First-principles data

1. half-Heusler TiNiGe (F-43m, cubic), +2.4% uniaxial strain parallel to [111]: SevenNet-l3i5 (machine-learned potential) strain energy E_s 3.702 meV per atom, uniaxial tensile stress (negative in compression) 3.385 GPa
2. platinum(II) sulfide (P4_2/m, tetragonal), (100) in-plane biaxial strain of +2%, no out-of-plane cell relaxation: HSE06 (remark: doubtful: two programs disagree under PBEsol) strain energy E_s 15.00 meV per atom
3. Cr3Ge (Fm-3m, cubic), +0.5% biaxial strain parallel to (111): PET-OMat-S (machine-learned potential) strain energy E_s 0.524 meV per atom, avg. in-plane stress (+ = tension) 1.346 GPa
4. TaWS2Te2 (P3m1), -3.6% biaxial strain in the (0001) plane, other dimensions held: rev-vdW-DF2 strain energy E_s 28.93 meV per atom, avg. in-plane stress (+ = tension) -6.270 GPa
5. In4AlP4Sb (R3m), -1% uniaxial strain along [0001]: GFN1-xTB (tight binding) strain energy E_s 0.682 meV per atom, uniaxial tensile stress (negative in compression) -0.837 GPa
6. double perovskite NaLa2TaO6, -0.5% biaxial strain parallel to (001): PBEsol strain energy E_s 0.536 meV per atom, avg. in-plane stress (+ = tension) -1.035 GPa
7. Hf2Ti2In (Pmmm, orthorhombic), -1% biaxial strain parallel to (001): PBEsol (remark: doubtful) strain energy E_s 2.240 meV per atom
8. Hf3SSe3Te2 (Cm, monoclinic), +1.6% biaxial strain parallel to (100): r2SCAN+D3(BJ) strain energy E_s 2.510 meV per atom, avg. in-plane stress (+ = tension) 0.964 GPa
9. tetragonal Mo5Si3 (I4/mcm), +0.75% uniaxial strain along [110]: PET-OMat-S (machine-learned potential) strain energy E_s 0.804 meV per atom, uniaxial tensile stress (negative in compression) 2.418 GPa
10. scandium oxide (Pbca, orthorhombic), (100) in-plane biaxial strain of +3.6%, no out-of-plane cell relaxation: r2SCAN strain energy E_s 35.63 meV per atom, avg. in-plane stress (+ = tension) 12.66 GPa
11. normal spinel magnesium aluminate, +0.75% uniaxial strain parallel to [111]: rigid-ion Morse (force field) strain energy E_s 0.501 meV per atom, uniaxial tensile stress (negative in compression) 2.292 GPa
12. Mg3ZnPb2S4Se2 (P1, triclinic), +1.5% biaxial strain parallel to (001): r2SCAN strain energy E_s 1.898 meV per atom, avg. in-plane stress (+ = tension) 0.816 GPa